r2SCAN+rVV10 gives MgSnSeTe (P-6m2) (at 1.5 GPa) a near-Fermi-level density of states (DOS, window half-width ≈ 0.2 eV) of 0.497 states/eV per atom.

SevenNet-l3i5+D3(BJ) (machine-learned potential) predicts that HfGeSi2O8 (C2) has a formation energy from the elements of -2.61 eV atom⁻¹.